With DFT (r2SCAN), we obtain for V2NiBe2Si [Cmcm] a D_calc of 5.36 g/cc, a formation energy ΔE_cp relative to the most competing phases of 20 meV per atom, a cohesive energy of the solid of 4.86 eV per atom and a N(E_F) of 0.46 per eV per atom.
With r2SCAN+rVV10 with HSE06 band edges, we obtain for Fm-3m BaF2 (111) grown on Fm-3m LiCl (100) an E_v(BaF2) - E_v(LiCl) of -2.48 eV and an E_c(BaF2) - E_c(LiCl) of -1.54 eV.
With r2SCAN+rVV10 with HSE06 band edges, we obtain for P6_3mc AlN (11-20) contacted by Fm-3m Ni (110), coincidence cell 3 (remark: this method failed a lab check: a barrier's change between two metals on one substrate) an n-type Schottky barrier height of 3.12 eV and a p-type Schottky barrier height of 2.53 eV.
With HSE06+SOC, we obtain for the interface of Al0.4375In0.5625As with Al0.5625In0.4375As, (001) orientation, at the in-plane lattice constant of InP an E_c(Al0.5625In0.4375As) - E_c(Al0.4375In0.5625As) of 0.169 eV, an E_v(Al0.4375In0.5625As) - E_v(Al0.5625In0.4375As) of 0.0661 eV, a calculated band gap of Al0.4375In0.5625As of 1.29 eV and a calculated band gap of Al0.5625In0.4375As of 1.53 eV.
Calculations on P6_3/mmc BN (0001) contacted by Ccce AuSn4 (001) with r2SCAN+rVV10 with HSE06 band edges (remark: this method failed a lab check: a barrier's change between two metals on one substrate) yield an n-type Schottky barrier height of 2.97 eV and a p-type Schottky barrier height of 2.55 eV.
Calculations on In3SnO6 [R3] with DFT (r2SCAN) yield a G of 57 GPa and an E of 154 GPa.
With r2SCAN+rVV10 with HSE06 band edges, we obtain for Pnma SrHfO3 (010) grown on Pbam PbZrO3 (001) an E_v(SrHfO3) - E_v(PbZrO3) of -0.920 eV and an E_c(SrHfO3) - E_c(PbZrO3) of 1.29 eV.
With hybrid DFT (HSE06), we obtain for scandium aluminate perovskite [Pnma] a calculated E_g (direct) of 6.74 eV.
Calculations on 1L-SiH/1L-Bi2Te2S with r2SCAN+rVV10 yield an interlayer binding energy of 8.49 meV/Å^2, an interlayer distance of 2.89 angstrom and an interface dipole Δ of -0.0217 eV.
With r2SCAN+rVV10 with HSE06 band edges, we obtain for Pmn2_1 Cu3PSe4 (010) contacted by Fm-3m Pt (111) (remark: this method failed a lab check: a barrier's change between two metals on one substrate) an n-type Schottky barrier height of 0.550 eV and a p-type Schottky barrier height of 0.521 eV.
With r2SCAN+rVV10, we obtain for I4/mmm Pt2Si (101) covered by P6_3/mmc Mg (10-10) an interfacial work of separation of 2.63 J/m^2, a shortest interfacial contact distance of 2.54 angstrom and a contact potential difference Φ(Mg) − Φ(Pt2Si) of -1.38 eV.
Calculations on an In contact on CdSe (0001) with DFT (r2SCAN) yield a specific interfacial energy of -0.0670 J/m^2.
With HSE06+SOC, we obtain for the interface of Ga0.875In0.125N with Ga0.75In0.25N, (0001) orientation, at the in-plane lattice constant of Ga0.75In0.25N (remark: this method failed a lab check: barrier for holes) an E_v(Ga0.875In0.125N) - E_v(Ga0.75In0.25N) of -0.0834 eV.
With DFT (r2SCAN), we obtain for amorphous HfO2 with a PtSb metal gate (remark: a learned potential made the glass) a metal work function after separation from the dielectric of 4.48 eV and a work of separation W_sep without relaxation of 0.242 J/m^2.
Calculations on Pnma SrGd2O4 (001) covered by P-3m1 SnSe2 (0001) with r2SCAN+rVV10 yield an interfacial work of separation of 0.458 J/m^2, a shortest interfacial contact distance of 2.64 angstrom and an interface dipole Δ of 0.465 eV.
With r2SCAN+rVV10 with HSE06 band edges, we obtain for P-3m1 MgI2 (0001) grown on I4/m Ga2Te5 (100) an E_v(MgI2) - E_v(Ga2Te5) of -0.749 eV and an E_c(MgI2) - E_c(Ga2Te5) of 1.89 eV.
With r2SCAN+rVV10, we obtain for Cmcm ScSi (010) covered by Cmcm ScGe (010), coincidence cell 3 an interfacial work of separation of 2.65 J/m^2, a shortest interfacial contact distance of 2.73 angstrom and a contact potential difference Φ(ScGe) − Φ(ScSi) of 0.149 eV.
Calculations on Hf (0001)/polar orthorhombic hafnia-type HfO2 (210) with r2SCAN+rVV10 with HSE06 band edges yield an n-type Schottky barrier height of 1.62 eV. Experiment gives Hf on HfO2 a Schottky barrier for electrons of 2.15 eV (passive film grown on the metal, in electrolyte, internal photoemission).
Calculations on F-43m CuCl (100) grown on C222_1 Y3TaO7 (010) with r2SCAN+rVV10 with HSE06 band edges yield an E_v(CuCl) - E_v(Y3TaO7) of 1.58 eV and an E_c(CuCl) - E_c(Y3TaO7) of -1.12 eV.
Calculations on Be3Ga8GeSi2B2As16 [P1] with DFT (r2SCAN) yield a net magnetic moment μ of 0.00 μB per atom.
With r2SCAN+rVV10, we obtain for 4H SiC (10-10) covered by Pm-3m KMnF3 (111) an interfacial work of separation of 2.06 J/m^2, a shortest interfacial contact distance of 1.62 angstrom and an interface dipole Δ of -0.742 eV.
With r2SCAN+rVV10 with HSE06 band edges, we obtain for Fm-3m NaI (100) grown on R-3m RbLaSe2 (10-14) an E_v(NaI) - E_v(RbLaSe2) of -0.676 eV and an E_c(NaI) - E_c(RbLaSe2) of 0.922 eV.
Calculations on Fm-3m CaF2 (111) grown on R-3m MgAl2Se4 (0001), coincidence cell 2 with r2SCAN+rVV10 with HSE06 band edges yield an E_v(CaF2) - E_v(MgAl2Se4) of -4.12 eV and an E_c(CaF2) - E_c(MgAl2Se4) of 3.41 eV.
Calculations on Ta4CN [P312] with r2SCAN+rVV10 yield a volume of 13.4 Å3/atom.